First-principles data

DD-PBE0 on HSE06 geometries gives Co_Ge in diamond-cubic Ge (at the measured lattice, charge 0, spin 1/2, about C3v symmetry, nucleus: Ge with 4 Ge at 2.44 to 2.45 Å, 4.01 Å from the atom with the most spin, mean of 3 alike) (remark: may be spin-contaminated; the isotropic part lacks core polarization) a ⁷³Ge isotropic HF parameter a of -17.2 MHz and a ⁷³Ge anisotropic hf coupling A_aniso (A∥ = A_iso + 2A_aniso) of -0.97 MHz.

PBEsol on HSE06 geometries predicts that V_Si–Sn_Ge in zinc-blende Si0.5Ge0.5 (an ordered alloy, charge 0, spin 1, about C3v symmetry, nucleus: Ge with 4 Si at 2.40 to 2.44 Å, 4.04 Å from the atom with the most spin, mean of 3 alike) (remark: the ground state is unsure; probably depends on the cell's size; the isotropic part lacks core polarization) has a ⁷³Ge isotropic HF parameter a of -2.11 MHz and a ⁷³Ge anisotropic hf coupling A_aniso (A∥ = A_iso + 2A_aniso) of -0.54 MHz.